CoCsNaO$_{2}$ (space group Cccm); PBE+U; volume 17.2 Å³ per atom
ordered Si$_{0.5}$Ge$_{0.5}$ (space group Cm); r²SCAN; volume 21.4 Å³ per atom